Simulation summary

amorphous HfLaOx (Hf:La = 63:37) / r²SCAN+rVV10 (remark: a learned potential made the glass) / material density: 8.139 g/cm3 / modulus of elasticity in tension: 114 GPa / mean cation coordination number: 6.49 / avg. bond length: 2.256 Å / formation energy relative to the pure elements: -3.76 eV per atom